ScAgZn2 in Fm-3m was studied in r2SCAN, where its lattice constant a equals 6.399 Å, its density equals 7.190 g/cm³ and its mean distance to the nearest neighbour equals 2.771 Å.
Within PBEsol, zircon-type HfSiO4 is found to have an elastic constant C44 of 112.2 GPa, a highest zone-centre vibration of the computed cell of 1017 cm⁻¹, a Poisson's ratio (Hill average) of 0.296, a longitudinal speed of sound in a polycrystal of 7.394 km/s, a transverse speed of sound in a polycrystal of 3.982 km/s and an elastic Debye temperature of 600.7 K.
IrRhCu2 in P4mm, #99 was studied in PBEsol, where its bulk modulus equals 232 GPa.
LaSn2Sb in P4/mmm, #123 was studied in PBEsol, where its lowest optical phonon at the zone centre (negative if imaginary) equals 63.02 cm⁻¹.
Within MACE-MPA-0 (machine-learned potential), MgCuCd2Se4 in I-42m, #121 is found to have a shear modulus (Hill average) of 13.99 GPa, a Young's modulus (Hill average) of 37.70 GPa, an elastic constant C11 of 49.98 GPa, an elastic constant C12 of 34.97 GPa, an elastic constant C13 of 36.52 GPa and an elastic constant C33 of 54.13 GPa.
Within LDA (VWN), HfZrN2 in P-3m1 is found to have a density of states within about 0.2 eV of the Fermi level of 0.285 states/eV per atom.
Within PBEsol, KPtO6I in P312, #149 ((11-20) biaxial strain, ε∥ = +1.5%, ε⊥ = 0) (remark: without LO-TO splitting) is found to have a highest zone-center phonon of 639 cm-1.
In the lab, unstrained KGaSnS4 (cubic, Pa-3) shows a band gap of 2.1 eV. Within HSE06, KGaSnS4 in I-4 (+1.5% biaxial strain in the (001) plane) is found to have a calculated band gap of 3.43 eV.
NaScAg2Cl6 in R3, #146 ((0001) biaxial strain, ε = +0.75%) was studied in PBEsol, where its static dielectric constant equals 10.3.
Na3SbS2Se2 in Fmm2, #42 was studied in r2SCAN, where its lattice constant a equals 9.756 Å, its lattice constant b equals 10.80 Å, its lattice constant c equals 7.615 Å, its density equals 3.417 g/cm³, its mean distance to the nearest neighbour equals 2.590 Å and its mean distance from Na to its 6 nearest neighbours equals 3.107 Å.
K4PdPtH4 in Cmmm was studied in r2SCAN, where its volume equals 20.5 Å³/atom.
Within r2SCAN, GaNbO4 in C2/m, #12 is found to have a lowest optical phonon at the zone centre (negative if imaginary) of 110.8 cm⁻¹, a mean lattice thermal conductivity at 300 K of 9.126 W/(m K) and a mean lattice thermal conductivity at 300 K with a single isotope of each element of 9.143 W/(m K).
Within PET-OMat-S (machine-learned potential), TaVAu10 in Imm2, #44 (remark: not the ground state) is found to have a formation energy of -0.02 eV/atom.
Within SCAN, Sc2AuCu in Fm-3m, #225 is found to have a formation energy of -0.76 eV/atom.
BaZn4Si3 in P4/mmm, #123 was studied in PET-OMat-S (machine-learned potential), where its bulk modulus equals 64 GPa.
Hf3NbCN3 in Amm2, #38 was studied in HISS+SOC, where its calculated band gap equals 0.00 eV.